Calculated properties

OH-terminated amorphous HfO2 (6.7 OH nm⁻²), reaction O-H* + HfCp2Me2 → O-Hf(C5H5)2Me* + CH4 (HfCp2Me2 = bis(cyclopentadienyl)dimethylhafnium), 1.19 nm² cell
functional: r²SCAN+rVV10
remark: one patch of a glass that a learned potential made
atoms-in-molecules (AIM) charge of the reacting O atom at the transition state: -1.31 e
atoms-in-molecules (AIM) charge of the reacting H atom at the transition state: 0.50 e
atoms-in-molecules (AIM) charge of the reacting Hf atom at the transition state: 2.24 e
atoms-in-molecules (AIM) charge of the reacting C atom at the transition state: -0.43 e

OH-terminated amorphous TiO2 (4.1 OH nm⁻²), reaction O-H* + Ru(tmm)(CO)3 → O-Ru(CO)3(tmm·H)* (Ru(tmm)(CO)3 = tricarbonyl(trimethylenemethane)ruthenium) at a full inhibitor layer of 3-hexyne (bound by hexyne + H* → C6H11*; 2.7 per nm²), less one molecule per cell,, 1.46 nm² cell
functional: r²SCAN+rVV10
remark: one patch of a glass that a learned potential made
atoms-in-molecules (AIM) charge of the reacting O atom at the transition state: -1.23 e
atoms-in-molecules (AIM) charge of the reacting H atom at the transition state: 0.50 e
atoms-in-molecules (AIM) charge of the reacting Ru atom at the transition state: 0.99 e
atoms-in-molecules (AIM) charge of the reacting C atom at the transition state: -0.19 e